Simulation summary

| Crystal | Case | Method | Remark | Result |
|---|---|---|---|---|
| SiH3N(C(CH3)(NCH(CH3)2))(CH(CH3)2) adsorbed on the Si-terminated NiSi2(111) surface | - | rev-vdW-DF2 | - | longest C-C bond length within the adsorbate 1.53 Å; longest C-N bond length within the adsorbate 1.49 Å; N-Si bond length within the adsorbate 1.77 Å; longest Si-H bond length within the adsorbate 1.50 Å |
| Mo((CH3)3CN)2(CH3NCH2)(N(CH3)2) adsorbed on Mo(110) | - | rev-vdW-DF2 | - | longest C-C bond length within the adsorbate 1.54 Å |
| Ti(CH3CH(CH2)CH3)I3 adsorbed on Al-terminated γ-TiAl(110) | - | rev-vdW-DF2 | - | longest C-C bond length within the adsorbate 1.55 Å; longest Ti-I bond length within the adsorbate 2.92 Å |
| Al(acac)(CH3)2 adsorbed on Ru(10-11) | acac: acetylacetonate | rev-vdW-DF2 | - | longest C-C bond length within the adsorbate 1.51 Å; longest Al-O bond length within the adsorbate 1.86 Å; longest C-O bond length within the adsorbate 1.40 Å |
| Ir(acac)3 adsorbed on Ir(111) precovered with 1.9 acac per nm² | 1.61 nm² cell, acac: acetylacetonate | rev-vdW-DF2 | - | longest C-C bond length within the adsorbate 1.51 Å; longest Ir-O bond length within the adsorbate 2.02 Å; longest C-O bond length within the adsorbate 1.29 Å |
| Ru(EtCp)2 adsorbed on Al-terminated RuAl(100) precovered with 4.3 C2H5 per nm² | lateral cell area: 1.61 nm² | rev-vdW-DF2 | - | longest C-C bond length within the adsorbate 1.53 Å; longest Ru-C bond length within the adsorbate 2.21 Å |
| adsorbed Al(CH2CHCH2)(N(CH3)2)2 on CoAl(110) (Al/Co termination) | - | rev-vdW-DF2 | the program warned about an electronic state | longest C-C bond length within the adsorbate 1.51 Å; Al-C bond length within the adsorbate 2.05 Å; longest Al-N bond length within the adsorbate 2.00 Å; C-N bond length within the adsorbate 1.48 Å |
| Hacac* on Cu(111) | Hacac: acetylacetone (enol) | rev-vdW-DF2 | - | longest C-C bond length within the adsorbate 1.50 Å; longest C-O bond length within the adsorbate 1.32 Å |
| Ti(HCl)(NH2)Cp adsorbed on N/Ti-terminated TiN(100) | - | rev-vdW-DF2 | some starts fell apart, so it may be short-lived | longest C-C bond length within the adsorbate 1.55 Å; Ti-Cl bond length within the adsorbate 2.45 Å; Cl-H bond length within the adsorbate 1.41 Å; Ti-N bond length within the adsorbate 2.06 Å |
| cyclo-CH(CH3)CH2CH2CH2CH2 adsorption structure on Al3Sc(111) with Al/Sc surface termination | - | rev-vdW-DF2 | - | longest C-C bond length within the adsorbate 1.55 Å |
| Ti(CH3NCH2)(N(CH3)2)2Cp adsorbed on Al-terminated Al3Ti(110) | - | rev-vdW-DF2 | - | longest C-C bond length within the adsorbate 1.42 Å |